DFT results

S substituting for O (next to 3 Ni) in Ni3ZnO7 in R-3 (1 in 28) was studied in PBEsol, where its ΔE_sub equals 1.15 eV.